Calculated properties

MoZr₄Ge₃(211) slab in No. 140 by DFT (LDA) -> surface energy 2.15 J/m²
Tb2Ge2O7 in P41212, (101) surface by DFT-r2SCAN -> surface energy 1.36 J/m²
BaCo2Al9 in P6/mmm, (11-20) surface, no spin by DFT-r2SCAN -> surface energy 1.51 J/m²
NiCa₂TeO₆(010) slab in No. 14 by DFT-r2SCAN -> surface energy 1.35 J/m²
Ir₂FeTi(331) slab in No. 225 by DFT-r2SCAN -> surface energy 2.19 J/m²
Sn₅Nb₃Cs(0001) slab in No. 191 by DFT-r2SCAN -> surface energy 0.18 J/m²
Sc5Ge3 in P63/mcm, (0001) surface by DFT-r2SCAN -> surface energy 1.36 J/m²
Na₇O₆P(111̄) slab in No. 8 by DFT-PBEsol -> surface energy 0.41 J/m²
CoTiP(210) slab in No. 62, no spin by DFT-r2SCAN -> surface energy 2.12 J/m²
Zr₃GeO₈(100) slab in No. 121 by DFT-r2SCAN -> surface energy 1.57 J/m²
PdRhLaSi₂(112) slab in No. 119 by DFT-r2SCAN -> surface energy 1.30 J/m²
Zr₃ScN₅(010) slab in No. 8 by DFT-r2SCAN -> surface energy 2.38 J/m²
Ta₁₆Ca₇TeO₄₈(001) slab in No. 8 by DFT-r2SCAN (remark: may be polar) -> surface energy 1.12 J/m²
Ga₂Mg₂BaN₄(100) slab in No. 83 by DFT-r2SCAN -> surface energy 1.26 J/m²
Mg₄ON₂(101̄4) slab in No. 160 by r2SCAN+rVV10 (remark: may be polar) -> surface energy 1.57 J/m²
BeZnAl2As2Te2 in P-421m, (102) surface by DFT-r2SCAN -> surface energy 0.56 J/m²